DFT results

Formula  Space group  Case  Theory  Remark  Orientation-averaged phonon thermal conductivity at 300 K [W m⁻¹ K⁻¹]  κ_lat ⊥ c at 300 K [W m⁻¹ K⁻¹]  c-axis κ_lat at 300 K [W m⁻¹ K⁻¹]  Direction-averaged lattice contribution to the thermal conductivity at 300 K with every element isotopically pure [W m⁻¹ K⁻¹]
GaAlN2  R-3m  under 4.5 GPa pressure  r2SCAN  doubtful  24.52  24.41  24.74  24.75